Computed values

| Crystal | Space group | Functional | Result |
|---|---|---|---|
| Sr₂BeAl (0001) | R3m | r2SCAN+rVV10 | surface energy γ 0.34 J/m2 |
| Zn4Sn2SeS3Cl8 | Pm | r2SCAN+rVV10 | net spin moment 0.00 μB per atom |